DFT results

Cs2FeO3 (space group Cmcm, no. 63)
functional: r2SCAN+U
largest site-resolved magnetic moment: 3.17 μ_B
volume magnetization μ_0M: 0.00 T
energy of the lowest non-ferromagnetic order relative to the ferromagnetic state: -99 meV per magnetic atom

Rb2Ni2F9 (space group Pm-3m, no. 221)
functional: r2SCAN+U
largest site-resolved magnetic moment: 1.66 μ_B
volume magnetization μ_0M: 0.00 T
energy of the lowest non-ferromagnetic order relative to the ferromagnetic state: -4 meV per magnetic atom